Calculated properties

tetragonal Ca1 S3 Se1 Sn3 (space group P4/mmm) was studied in MACE-MPA-0+D3(BJ) (machine-learned potential), where its compression modulus equals 58 GPa.